Calculated properties

## MgMnO₂(OH)₂ (space group Fdd2)
DFT (PBE) results
atomic volume: 7.9 A^3/atom